Formula; Symmetry; Method; Result
Ti2WRh9; R3m; r²SCAN; compression modulus 271 GPa
MnP2O7; P21/c; r2SCAN+U shifted to the HSE06 gap; "nb(589 nm) 1.99; refractive index for 589 nm light polarised at an angle of 60° to the a-axis 2.00; refractive index (589 nm, 29° from c) 2.02"
K2Sc2Bi2S; I4/mmm; r2SCAN+rVV10; "interband ε2 at 3 eV 8.2; interband ε2 at 5 eV 4.5"
Na5Li4Ti5O14; P1; r2SCAN+U; formation energy -2.75 eV atom⁻¹
Ca5Bi2Sb2; Cmce; r2SCAN+rVV10; "NN Sb–Sb separation 2.90 Å; NN Ca–Bi separation 3.21 Å"
RbSr2IrO5; Immm; HSE06; "magnitude of the largest Ir magnetic moment within atomic spheres 0.86 μB; magnitude of the largest O magnetic moment within atomic spheres 0.24 μB"
NaSr3RhO6; R-3c; HSE06; theoretical E_gap 1.22 eV
PaTc2Ga; P4/mmm; r²SCAN; "dip position in the reflection spectrum 650 nm; reflectance at the dip 51 %"